| Formula | Space group | Method | Calculated band gap [eV] |
|---|---|---|---|
| rubidium polyphosphate (RbPO₃) | P2₁2₁2₁ | DFT-r2SCAN | 6.09 |
| VSi17N24 | Pm | DFT-r2SCAN | 0.17 |